We ran r²SCAN+D3(BJ) on a 2D sheet of 2H-WSSe in P63mc, no. 186 (4 layers) and found that its mean distance to the nearest neighbour is 2.450 Å, its height between the outermost atoms is 22.36 Å and its mean spacing of the layers is 6.377 Å. We ran DFT (r2SCAN) on a neutral silicon vacancy defect (v_Si) (site 3 of 3) in ordered Ni2Ge0.25Si0.75 in Pm, no. 6 (24-atom cell, from the pure elements) (remark: doubtful: it includes the strain energy of another functional's geometry) and found that its defect formation energy is 2.17 eV. We ran SCAN on a (11-20)-oriented InLiAsCl surface in R3m, no. 160 (4.2 Å film) and found that its ionization energy is 5.60 eV. When the (11-20) surface of InGa2Sb3 in P3m1 (4.4 Å film) is calculated with DFT (PBEsol), the calculated smallest direct gap is 1.243 eV.